Formula  System  Theory  Remark  Effective correlation energy U (negative for negative-U behavior), charge state +1 [eV]  Effective correlation energy U (negative for negative-U behavior), charge state 0 [eV]
silicon monovacancy near the interface of Si4O5N2 with the (001) face of silicon  Δz = 7.7 Å into Si from interface 1, site with coordination 4 (all Si)  DFT-r2SCAN  one site in one model; a nearby site is lower; a lower state of another sort isn't counted; a broken-symmetry spin state; the same calculation in HSE06 missed its lab check  0.22  0.62